* gaseous GaF3(OMe2), name: (dimethyl ether)trifluorogallium: binary-encounter-Bethe (BEB) theory on G0W0 levels//ωB97X-D3(BJ) (remark: not checked against measurements) total EI cross section (15 eV) 0.306 Å², total EI cross section (20 eV) 2.52 Å², total EI cross section (30 eV) 6.68 Å², total EI cross section (50 eV) 11.1 Å², total EI cross section (70 eV) 12.8 Å², total EI cross section (100 eV) 13.4 Å²
* monoclinic HfO2 (space group P21/c), C on O's site next to La on Hf's site, on the O site with 4 Hf neighbours at a mean 2.20 Å, net spin 1 μB at charge 0 and 0 μB at charge -1: HSE (remark: the host also self-traps holes; such energies were too low in their lab check) vertical emission energy for radiative hole capture at charge state -1 2.09 eV, vertical photoionisation energy for hole release from charge state 0 4.36 eV
* hexafluoroacetylacetone (enol) adsorbed on α-cristobalite SiO2(101) with 4.9 F per nm², coverage 0.61 per nm², intact: r²SCAN+rVV10 (remark: not checked against measurements) E_ads (negative for stable adsorption) -0.56 eV
* gaseous Ta(OH)4I: ωB97X-D3(BJ) μ_tot 1.51 D
* ferroelectric TaLiO3, Co_Li defect: HSE (remark: less sure for a partly filled d or f shell; the carriers may be the host's own; a charge may not be stable; the host's gap is unsure; this method missed its lab check) (4+/3+) level relative to the valence band maximum 0.41 eV, (4+/3+) level's depth below the conduction band minimum 5.02 eV
* second intermediate in the aqueous cleavage of the Ge-Ge bond of Ge(GeH3)(OH)F-GeH3 (a cluster model of germanium) by OH⁻, 3 further explicit waters, etchant at 1 mol/L, associative path; at this point: with the bond broken and a new group on the center: B3LYP-D4/C-PCM r(Ge–Ge_leaving) 4.204 Å
* In-Ga-Zn oxide (amorphous, 3:2:1 metal atomic ratio), O atom (bonded to 2 Ga and 1 Zn; 2.54 Å from the defect) at interstitial H (charge -1; as H on metal; nearest metals Ga at 1.7 Å, Ga at 1.9 Å, Ga at 2.8 Å, Ga at 2.9 Å and In at 3.3 Å): LAK on r²SCAN geometries (remark: such values missed their lab check; a learned potential made the glass; usually not the lowest form at this charge) C_Q(¹⁷O) 5.85 MHz
* rhombohedral YOF, Pt_Y defect: HSE (remark: a further charge may be stable; the carriers may be the host's own; a charge may not be stable) maximum stable charge state 3 e